SnSi3C2Ge2 (Pm), (010) in-plane biaxial strain of -1.6% / PBE / calculated electronic band gap 0.00 eV